First-principles data

C15 LaRu2 | LDA | La spin moment: 0.00 Bohr magnetons | Ru spin moment: 0.00 Bohr magnetons